| crystal | case | theory | remark | mean bond length ⟨r⟩ of the stretching bonds [Å] |
|---|---|---|---|---|
| α-cristobalite SiO$_{2}$(101) surface with 4.9 single silanol groups per nm² | band of the O-H stretch of OH bonded to Hf (the lower in wavenumber of 2 such; one mode per cell) at the reacting site after the step Hf-O-H* + SiH3(NiPr2) → Hf-O-SiH3* + HNiPr2 (earlier: HfCl4 binds at O-H and loses Cl as HCl, then H2O replaces the grafted group's Cl with OH, releasing HCl (three times)), 1.6 nm² supercell | PBEsol | the product may have lower forms | 0.972 |